DFT results

With r2SCAN meta-GGA, we obtain for tetragonal NiAu6Zn in No. 123 an interband ε2 at 3 eV of 8.7 and an interband ε2 at 5 eV of 5.1.
Calculations on orthorhombic Ba4Cu3In in No. 25 with r2SCAN meta-GGA yield an interband ε2 at 0.5 eV of 52, an interband ε2 at 0.75 eV of 29, an interband ε2 at 1 eV of 21, an interband ε2 at 1.25 eV of 19, an interband ε2 at 1.5 eV of 19 and an interband ε2 at 2 eV of 11.
With r2SCAN meta-GGA, we obtain for CoIrCuGe in F-43m an interband ε2 at 0.5 eV of 38, an interband ε2 at 0.75 eV of 61, an interband ε2 at 1 eV of 60, an interband ε2 at 1.25 eV of 33, an interband ε2 at 1.5 eV of 22 and an interband ε2 at 2 eV of 15.
With r2SCAN meta-GGA, we obtain for tetragonal MgAg6Al2 in No. 136 an interband ε2 at 0.5 eV of 95, an interband ε2 at 0.75 eV of 41, an interband ε2 at 1 eV of 20, an interband ε2 at 1.25 eV of 12, an interband ε2 at 1.5 eV of 10 and an interband ε2 at 2 eV of 16.
Calculations on orthorhombic Zr2Rh2Ga in No. 71 with r2SCAN meta-GGA yield an interband ε2 at 0.5 eV of 57, an interband ε2 at 0.75 eV of 44, an interband ε2 at 1 eV of 35, an interband ε2 at 1.25 eV of 26, an interband ε2 at 1.5 eV of 24 and an interband ε2 at 2 eV of 16.
Calculations on monoclinic La6PSe2S3 in No. 12 with r²SCAN+rVV10 yield an interband ε2 at 0.5 eV of 33, an interband ε2 at 0.75 eV of 8.4, an interband ε2 at 1 eV of 4.0, an interband ε2 at 1.25 eV of 2.3, an interband ε2 at 1.5 eV of 1.6 and an interband ε2 at 2 eV of 1.6.
Calculations on orthorhombic Ba4Ag3Sn in No. 25 with r2SCAN meta-GGA yield an interband ε2 at 0.5 eV of 45, an interband ε2 at 0.75 eV of 27, an interband ε2 at 1 eV of 21, an interband ε2 at 1.25 eV of 19, an interband ε2 at 1.5 eV of 19 and an interband ε2 at 2 eV of 9.7.
Calculations on fcc iridium with r2SCAN meta-GGA yield an interband ε2 at 0.5 eV of 47, an interband ε2 at 0.75 eV of 51, an interband ε2 at 1 eV of 42, an interband ε2 at 1.25 eV of 37, an interband ε2 at 1.5 eV of 33 and an interband ε2 at 2 eV of 34.